Calculated properties

- bixbyite In₂O₃, carbon in an interstitial position (Cᵢ), charge +4: HSE06 distance between C and its 3 nearest O neighbours 1.28 Å, C–O stretching force constant for the 3 nearest O neighbors 39.2 eV/Å², d(C–In) to the closest In atom 2.60 Å, k_stretch(C–In) for the nearest In 6.6 eV/Å²